Calculated properties

Within r2SCAN meta-GGA, orthorhombic Ti₃NiIr₂In₂Ga [Amm2] is found to have an electrons per atom (filled shells, In 5s) of 1.1, a band centre from the Fermi level (filled shells, In 5s) of -6.57 eV, an electrons per atom (filled shells, In 5p) of 2.5, a band centre from the Fermi level (filled shells, In 5p) of -3.45 eV, an electrons per atom (filled shells, Ga 4s) of 1.2 and a band centre from the Fermi level (filled shells, Ga 4s) of -7.34 eV.